When gaseous CHFClBr (name: bromochlorofluoromethane) is calculated with G0W0@ωB97X-D3(BJ)//ωB97X-D3(BJ), the binding energy of occupied level 7 (counted from the highest, with levels of like energy grouped) is 17.7 eV and the binding energy of occupied level 8 (counted from the highest, with levels of like energy grouped) is 19.1 eV.
We ran DFT (PBEsol) on the band of the antisymmetric Ge-H stretch of GeH3 bonded to Si (4 modes per cell) at the reacting site after the step Ge2H6(g) → GeH3* + GeH3* (at the two atoms of one dimer (bare Si and bare Si)) on otherwise H-saturated 2×1 Si0.5Ge0.5(001) surface (2.5 nm² surface cell) (remark: not checked against measurements; the product may have lower forms) and found that its infrared intensity (per cell, field normal to the surface) is 21 km/mol.
We ran ωB97X-D3(BJ) on the pre-reaction complex of the gas-phase protolysis MoBr4 + CH3CH(CH3)OH → Mo(CH3CH(CH3)O)Br3 + HBr (spin triplet) and found that its entropy at 298 K and 1 bar relative to the separated reactants is -165.4 J/(mol K), its total Hirshfeld charge on the first reactant's atoms is -0.18 e and its net spin population on the first reactant's atoms is 1.96.
We ran r2SCAN+rVV10 on the band of the Si-O stretch of OH bonded to Hf and Si (one mode per cell) at the reacting site before the step O-HfBr3* + H2S → O-HfBr2(SH)* + HBr (earlier: HfBr4 binds at O-H and loses Br as HBr) on α-cristobalite SiO2(101) with 4.9 single silanols per nm² (1.6 nm² cell) and found that its mean length of the stretching bonds is 1.677 Å and its Cartesian force constant between the bond's two atoms (along the bond) is 18.4 eV/Å².
When CHCHC(a) → CHC(a) + CH(a) at the Si-terminated Mo5Si3(110) surface is calculated with optB88-vdW//rev-vdW-DF2 (remark: the same calculation in rev-vdW-DF2 missed its lab check), the activation barrier from the adsorbed reactant is 0.86 eV.
When BAs (F-43m) with Te on 1.56% of the As sites (5.7×10²⁰ cm⁻³) (periodic array of neutral dopants, at the undoped r2SCAN lattice, no spin-orbit coupling) is calculated with LAK on r2SCAN geometries (remark: not checked against measurements), the Fermi level above the conduction band edge (undoped host with as many electrons in jellium) is 0.192 eV.
When the reaction Al(C2H5)(Cp)* → Al(C2H5)* + (Cp)* on Al/Sc-terminated Al3Sc(111) is calculated with r2SCAN+rVV10//rev-vdW-DF2 (remark: this method puts whole depositions too far uphill), the reaction energy (each species adsorbed separately) is -0.97 eV.
We ran rev-vdW-DF2 on gaseous Cr(C7H9O2)3 (C7H9O2 has SMILES CC(=O)C1=C([O-])CCC1) (from the crystal with space group P21/c, 4 formula units per primitive cell, hypothetical packing copied from the Al analogue) and found that its dipole moment is 0.47 D and its mean Cr-O bond length is 1.963 Å.
When an O atom (bonded to 4 Ga; 2.48 Å from the defect) at an O vacancy (charge 0; the missing O was bonded to 3 Ga; nearest metals Ga at 1.6 Å, Ga at 1.7 Å, Ga at 1.8 Å, Ga at 3.2 Å and Ga at 3.4 Å) in glassy Ga2O3 is calculated with LAK on r2SCAN geometries (remark: such values missed their lab check; a learned potential made the glass), the quadrupole coupling C_Q of ¹⁷O is -1.76 MHz.
We ran ωB97M-V/SMD//B3LYP-D4 on the third transition state in the aqueous cleavage of the Si-N bond of SiCl(OH)2-NHSiH3 (a cluster model of nitride with leftover Cl) by H2PO4⁻ (3 further explicit waters, etchant at 1 mol/L, associative path; at this point: Si-N breaks) and found that its Si-N Wiberg bond order (bond to the leaving group) is 0.14, its intrinsic atomic orbital charge on the central Si is 1.77 e and its intrinsic atomic orbital charge on the leaving N is -1.00 e.
When initially bare Ru(10-10), after adsorbing 6.5 I per nm² (0.92 nm² cell) is calculated with r2SCAN+rVV10 (remark: its electronic state is in doubt; r2SCAN+rVV10's magnetism here may be an artefact), the number of broken back bonds in the cell is 0.
When La on Hf's site next to Ta on Hf's site in HfZrO4 in Pc (an ordered alloy, in its lowest form at each charge) is calculated with HSE06 hybrid DFT (remark: the spin is unsure; not checked against measurements), the lowest principal value of the elastic dipole (positive if it expands the crystal) (charge -2, Fermi level at the valence band top) is 11.4 eV, the middle principal value of the elastic dipole (positive if it expands the crystal) (charge -2, Fermi level at the valence band top) is 15.4 eV and the highest principal value of the elastic dipole (positive if it expands the crystal) (charge -2, Fermi level at the valence band top) is 29.3 eV.
When C at a vacancy trap on the Si sublattice of VSi2 in P6222 is calculated with r2SCAN+rVV10 on rescaled r2SCAN geometries (remark: not checked against measurements), the log10 of the vacancies per host atom needed to trap half of the C (100 °C) is -26.6, the log10 of the vacancies per host atom needed to trap half of the C (400 °C) is -15.5 and the log10 of the vacancies per host atom needed to trap half of the C (800 °C) is -10.3.
When the aqueous-phase attack of the OH⁻ ion that cleaves the Si–N bond of Si(OH)3-NHSiH3 (a cluster representing silicon nitride) (explicit solvation by 6 further H2O, 1 mol dm⁻³ etchant, by an associative mechanism) is calculated with ωB97M-V/SMD//B3LYP-D4 (remark: this method missed its lab check; in ωB97M-V/SMD it lies below a neighboring minimum, so is no barrier from that side), the Gibbs energy of the third transition state relative to the separated reactants (Si-N breaks, 25 °C) is 9.9 kJ/mol.
When a cadmium dopant on a titanium site (CdTi) in tetragonal SrTiO3 in I4/mcm (charge -1, spin 1/2, about C1 symmetry, nucleus: Cd with 6 O at 2.14 to 2.22 Å, part of the defect, 4.38 Å from the atom with the most spin) is calculated with HSE06 hybrid DFT (remark: this charge is never the stable one; some of the distortion may be the host's own; the isotropic part lacks core polarization), the isotropic ¹¹¹Cd hyperfine coupling a is 62.5 MHz and the axial ¹¹¹Cd hyperfine coupling b (A∥ = a + 2b) is -17.6 MHz.
When an In atom (neighbours O at 2.05, 2.10, 2.21, 2.24, 2.25 and 2.50 Å; nearest metal Ga at 3.08 Å; 5.94 Å from the defect) at an O vacancy with one H 2.5 Å away (charge 0; as H on metal; the missing O was bonded to 1 In, 1 Ga and 1 Zn; the metals nearest to the vacant site are In at 2.0 Å, Zn at 2.2 Å, In at 2.6 Å, Ga at 3.1 Å and Zn at 3.1 Å) in low-density amorphous structure of InGaZnO4 at 5.24 grams per cubic centimetre is calculated with r2SCAN meta-GGA (remark: not checked against measurements; a learned potential made the glass; this method's Ga and In couplings were 30 to 70% too small in two measured radicals; the isotropic part lacks core polarization; this form is never the stable one in HSE06), the isotropic ¹¹⁵In hyperfine coupling is 35.6 MHz, the principal ¹¹⁵In hyperfine value (smallest in size) is 34.8 MHz, the principal ¹¹⁵In hyperfine value (middle in size) is 35.0 MHz and the principal ¹¹⁵In hyperfine value (largest in size) is 36.8 MHz.
We ran LAK on r2SCAN geometries on a Ga atom (bonded to 4 O; 2.43 Å from the defect) at an O vacancy holding two H (charge +2; as one H on metal and a hydroxyl; the missing O was bonded to 1 In, 1 Ga and 1 Zn; nearest metals Ga at 2.0 Å, In at 2.2 Å, Zn at 2.2 Å, Ga at 3.2 Å and Ga at 3.8 Å) in amorphous In-Ga-Zn oxide (In:Ga:Zn = 1:4:1) (remark: such values missed their lab check; a learned potential made the glass; the sign means little, as η is near 1) and found that its quadrupole coupling C_Q of ⁷¹Ga is -21.9 MHz.
When the reaction Al(CH2CHCH2)Cl* → AlCl* + CH2CHCH2* on Al-terminated Ni2Al3(10-11) is calculated with harmonic transition-state theory on optB88-vdW//rev-vdW-DF2 (remark: the same calculation in rev-vdW-DF2 missed its lab check on barriers), the log10 of the forward rate constant in s⁻¹ (200 °C) is 5.9, the log10 of the forward rate constant in s⁻¹ (300 °C) is 7.4, the log10 of the forward rate constant in s⁻¹ (400 °C) is 8.4 and the log10 of the backward rate constant in s⁻¹ (300 °C, per site at unit coverages) is 3.5.
When an O atom (bonded to 2 In and 1 Ga; to 2 In and 2 Ga without the defect; 2.48 Å from the defect) at an O vacancy holding two H (charge +2; as one H on metal and a hydroxyl; the missing O was bonded to 2 Ga; nearest metals Ga at 1.8 Å, Ga at 2.0 Å, Ga at 2.7 Å, In at 3.3 Å and In at 3.5 Å) in amorphous indium-gallium oxide (1:2 In:Ga) is calculated with r2SCAN meta-GGA (remark: such values missed their lab check; a learned potential made the glass), the quadrupole coupling C_Q of ¹⁷O is -3.48 MHz and the field-gradient asymmetry η is 0.77.
When the reaction AlCl3(g) → AlCl2* + Cl* (dissociative adsorption; AlCl2 goes to the N atom and Cl to the Al atom) at two top atoms that face each other across a trough (bare Al and bare N) on pristine (10-10) facet of AlN (cell area 1.23 nm²) is calculated with r2SCAN+rVV10 (remark: this method missed its lab check on barriers), the activation barrier (from the adsorbed state) is 0.20 eV, the transition-state energy (relative to the separated reactants) is -4.11 eV and the reverse barrier is 0.02 eV.
We ran r2SCAN molecular dynamics on the recoil ejection of CuO from the surface of initially clean Cu(111) surface with O at a coverage of 9.1 × 10¹⁴ cm⁻² (recoil of 11.09 eV along the outward normal given to the entire CuO group with the ligands it shares with neighbours, 6 Cu–Cu, 1 Cu–O and 2 O–Cu surface bonds, Cu 0.75 Å beneath the top atom, cell area 0.66 nm², 0 K, one trajectory) (remark: may be off, as the trajectory didn't conserve energy well) and found that its magnetic moment within the CuO's atomic spheres (at 10.03 fs) is 0.00 μB, its magnetic moment within the CuO's atomic spheres (at 21.1 fs) is 0.00 μB, its magnetic moment within the CuO's atomic spheres (at 32.97 fs) is 0.64 μB, its magnetic moment within the CuO's atomic spheres (at 48.4 fs) is 0.75 μB, its magnetic moment within the CuO's atomic spheres (at 63.94 fs) is 0.78 μB and its magnetic moment within the CuO's atomic spheres (at 81.58 fs) is 0.79 μB.
When the zinc–carbon complex (ZnAl–CO) in alpha-Al2O3 (charge +2, spin 1/2, about C1 symmetry, nucleus: Zn with 3 O at 1.85 to 2.13 Å and 1 C at 2.11 Å, part of the defect, 2.11 Å from the atom with the most spin) is calculated with DD-PBE0 on HSE06 geometries (remark: the isotropic part lacks core polarization), the isotropic ⁶⁷Zn hyperfine coupling a is 47.5 MHz and the axial ⁶⁷Zn hyperfine coupling b (A∥ = a + 2b) is 4.86 MHz.
We ran LC-ωPBE-D3(BJ)/SMD//B3LYP-D4 on the aqueous reaction H2O2 + [Si(OH)3(OB(OH)3)]⁻ → Si(OH)3(OOH) + [B(OH)4]⁻ (solutes in molecular (undissociated) form, 1 M in pure water, implicit solvation only) (remark: checked against only a few measurements; continuum solvation is poor at so high a charge) and found that its Gibbs energy of reaction at 25 °C is 36.8 kJ/mol.
We ran r2SCAN+rVV10 + harmonic transition-state theory on rescaled r2SCAN geometries and vibrations on Br_i migration in AuAl2 in Fm-3m (remark: not checked against measurements; the lowest interstitial has a host atom off its site, which may take a high barrier to reach; in the undisturbed crystal it would dissolve less, bind to vacancies much more strongly and perhaps move faster; the barrier differs much at the rougher settings that chose the path; most of the impurity would be trapped at vacancies, so a measured diffusivity would be lower; reaching this path from the most stable site may cost more) and found that its log10 of the diffusivity in m²/s (100 °C) is -17.5, its log10 of the diffusivity in m²/s (400 °C) is -13.0, its log10 of the diffusivity in m²/s (800 °C) is -10.9, its activation energy of diffusion (Arrhenius slope at 400 °C) is 0.75 eV and its log10 of the diffusion prefactor D0 in m²/s (400 °C) is -7.3.